{"compound": "monoclinic HfO₂", "space_group": "P2₁/c", "system": "pair made of a substitutional Ta impurity at the Hf site and a substitutional Sc impurity at the Hf site (TaHf–ScHf), charge-state-specific ground-state geometry", "method": "r2SCAN", "remark": "the supercell may bias an open shell's anisotropy; not checked against measurements", "dE_f/dε_∥ ((001) biaxial strain, tension positive, charge state -1, E_F = E_VBM) [meV/%]": 10, "linear coefficient of E_f(ε) for uniaxial stress in the [100] direction, ε > 0 in tension, charge state -1, ε_F at the VBM [meV/%]": -41}
{"compound": "ordered Hf₀.₅Zr₀.₅O₂", "space_group": "Pc", "system": "pair made of a substitutional W impurity at the Hf site and a substitutional Sc impurity at the Hf site (WHf–ScHf), ordered phase of the alloy, minimum-energy defect configuration at each q", "method": "DD-r²SCAN", "remark": "the supercell may bias an open shell's anisotropy; not checked against measurements", "rate of change of formation energy with (001) in-plane biaxial tensile strain at charge 0 [meV/%]": 80, "strain derivative of the defect formation energy under uniaxial tension along [100], charge state 0 [meV/%]": 24}